Simulation summary

r²SCAN run on orthorhombic RuCu3Al2 [Cmmm, no. 65] finished: density of electronic states g(E) within roughly 0.2 eV on either side of the Fermi level = 0.283 states/eV per atom
HSE12 run on tetragonal Sn3Si5 [I-42m, no. 121] finished: calculated band gap = 1.21 eV